{"compound": "ordered Mg0.25Cd0.75Te", "space_group": "P21/m", "method": "DFT-LDA", "density of electronic states g(E) within roughly 0.4 eV on either side of the Fermi level [states/eV per atom]": 0.308}
{"compound": "TiCoSi", "space_group": "Pnma", "system": "(001) in-plane biaxial strain of -2.4%, no out-of-plane cell relaxation", "method": "MGGAC", "density of electronic states g(E) within roughly 0.4 eV on either side of the Fermi level [states/eV per atom]": 0.683}